Simulation summary

According to r2SCANh, tetragonal Ru2O5 in P42/mnm, #136 has an Eg (r2SCANh) of 1.25 eV.
According to r2SCANh, triclinic LiCo15(TeO3)8F16 in P1, #1 has an Eg (r2SCANh) of 0.85 eV.
At the r2SCANh level, triclinic Li15CuNi4(PO4)8 in P1, #1 shows an Eg (r2SCANh) of 2.37 eV and a minimum direct gap minus fundamental gap from r2SCANh of 0.00 eV.
According to r2SCANh, rhombohedral Ni15VSi8O32 in R-3m, #166 has an Eg (r2SCANh) of 1.96 eV.
At the r2SCANh level, La16Ni7VO24F16 in P-1 shows an Eg (r2SCANh) of 1.61 eV.
According to r2SCANh, Zn6Ni23FeO30 in Cm has an Eg (r2SCANh) of 1.71 eV.